First-principles data

Ca3Ir2Si3 (Cmcm) | r²SCAN | V_zz at the Ir nucleus: 16.3 ×10²¹ V/m² | η_Q(Ir): 0.04 | Ir NQCC (absolute value): 322 MHz | maximum iridium nuclear quadrupole resonance (NQR) frequency: 161 MHz
Al2 Ba3 Pd6 (Im-3m) | r²SCAN | magnetic moment: 0.00 Bohr magnetons per atom
LaIrCuZn (R3m) | r²SCAN | Ir NQCC (absolute value): 508 MHz | maximum iridium nuclear quadrupole resonance (NQR) frequency: 254 MHz
Gd2S3-type Y2O3, manganese at the yttrium position, growth environment most conducive to this defect, lattice site 4c (0.26, 0.25, 0.95) | r2SCAN with HSE06 band edges (remark: further charges may be stable) | defect formation energy at mid-gap: 1.68 eV
Br5 Cs2 Hg1 K1 (Cmc21) | r2SCAN+rVV10 | Hg NQCC (absolute value): 59.5 MHz | maximum mercury nuclear quadrupole resonance (NQR) frequency: 31.8 MHz
Au1 Hf1 Nb1 (P4/nmm), 197Au Mössbauer effect | r²SCAN | QS(Au): -1.98 mm/s | V_zz at the Au nucleus: -18.6 ×10²¹ V/m² | η_Q(Au): 0.00
β-V2O5 (P21/m) | GW (G0W0@r2SCAN) | theoretical bandgap: 2.62 eV [observed: V2O5 (Pmmn): band gap = 2.35 eV]
Ni2In on GaN(0001) | r²SCAN | interfacial energy: 1.35 J m-2
Cu2 Mg1 Se4 Sn1 (I-42m) | HSE06 + spin-orbit coupling | S (undoped, 600 K): -508 uV/K | S (undoped, 900 K): -320 uV/K
Mg4PdPt2Au (R-3m) | r²SCAN | V_zz at the Au nucleus: 1.03 ×10²¹ V/m² | η_Q(Au): 0.00
LaAuAsF (P4/nmm) | r²SCAN | V_zz at the Au nucleus: -0.23 ×10²¹ V/m² | η_Q(Au): 0.00
B2 Ga1 Rh5 Sc2 (P4/mbm) | r2SCAN + spin-orbit coupling (remark: The undoped crystal's own electrons and holes change the coefficient by 10 μV/K or more up to 10²¹ per cm³ at 300 K, up to 10²¹ at 600 K and up to 10²¹ at 900 K, and the second set's often at heavier doping and lower temperature too. Those values hang on the overlap, and on giving electrons and holes the same relaxation time. r2SCAN can close a real gap) | intrinsic a-axis thermopower at 300 K: 38 uV/K
Co9 Cr2 Ti1 (R3m) | r2SCAN + spin-orbit coupling | MAE/V: -0.18 MJ/m³ | MCA energy: -0.014 meV per magnetic atom
Gd1 Os2 Si2 (I4/mmm) | r²SCAN | V_zz at the Os nucleus: 18.6 ×10²¹ V/m² | η_Q(Os): 0.00
Cu1 La3 O2 S3 (Pnma), zirconium at the lanthanum position, growth environment most conducive to this defect, lattice site 4c (0.29, 0.25, 0.39) | r2SCAN with HSE06 band edges (remark: further charges may be stable) | formation energy in the +1 charge state with the Fermi level at the valence band maximum: -0.06 eV
O6 Os1 Rb5 (C2/m), 189Os Mössbauer effect | r²SCAN | Os quadrupole coupling constant: 14.07 mm/s | V_zz at the Os nucleus: 19.8 ×10²¹ V/m² | η_Q(Os): 0.09
Au1 Cu3 (P63/mmc) | r²SCAN | V_zz at the Au nucleus: 3.79 ×10²¹ V/m² | η_Q(Au): 0.00
4H-SiC–Al0.8Zn0.2O1.4 interface | r2SCAN with hybrid band edges (remark: a learned potential made the glass; this method failed a lab check: barrier for electrons) | conduction band offset (CBO, Al0.8Zn0.2O1.4 relative to 4H-SiC): 0.283 eV
Ca5Pt2Ag (I4/mcm) | r²SCAN | V_zz at the Pt nucleus: -16.7 ×10²¹ V/m² | η_Q(Pt): 0.01
O1 Sb2 Sr2 Zn2 (P63/mmc), electron carriers | HSE06 + spin-orbit coupling | peak τ-scaled power factor σS²/τ at 300 K: 13 ×10¹⁰ W/(m K² s) | peak τ-scaled power factor σS²/τ at 600 K: 34 ×10¹⁰ W/(m K² s) | peak τ-scaled power factor σS²/τ at 900 K: 58 ×10¹⁰ W/(m K² s)
Au1 C2 Hf4 (Cmcm), 197Au Mössbauer effect | r²SCAN | QS(Au): 3.44 mm/s | V_zz at the Au nucleus: 30.0 ×10²¹ V/m² | η_Q(Au): 0.71
Al1 O6 Y3 (Cmc21), silicon at the aluminum position, growth conditions most conducive to defect formation | r2SCAN with HSE06 band edges | defect formation energy at mid-gap: -0.97 eV
K3 Se6 U1 Y2 (C2/m) | r2SCAN+rVV10 shifted to the HSE06 gap | refractive index n_b at 589 nm: 2.08 | refractive index at 589 nm in a direction 3° from the a axis: 2.08 | index of refraction at 589 nm almost perpendicular to the ab-plane: 2.18
Ba1 Cu1 F6 (R-3m) | HSE | theoretical bandgap: 1.11 eV